{"formula": "clean (100) facet of the cubic polymorph of TaN (distorted structure)", "case": "surface Ta atom (bonded to 5 N, and to N of the adsorbate; 0.6 Å below the adsorbate-free surface's top heavy atom) beside intact adsorbed NMe3, surface coverage 0.65 nm⁻²", "xc": "r2SCAN+rVV10", "remark": "the thin slab distorts; the surface is metastable, as it has a lower form", "minimum Ta–N bond length [Å]": 2.18, "longest Ta-N bond distance [Å]": 2.35, "Ta–N bond length to the adsorbate [Å]": 2.43}